First-principles data

crystal, symmetry, system, theory, result
monoclinic Cd2Sn2As3P, "C2, #5", -, HSE06, volume per atom 27.6 A^3/atom
K3NaRu2O8, C2/c, -, r2SCAN, maximum on-site magnetic moment 0.79 Bohr magnetons; net magnetization 0.00 T; energy of the lowest non-ferromagnetic order relative to the ferromagnetic state -7 meV per magnetic atom
Cu2CdO4, I41/a, -, "HSE06, with r2SCAN's spin-orbit correction", calculated photodiode Eg 1.73 eV
cubic BaSr3O4, "Pm-3m, #221", temperature: 300, HSE06, "lattice thermal conductivity along the c axis at room temperature (BTE, HSE06) 3.79 W/(m·K)"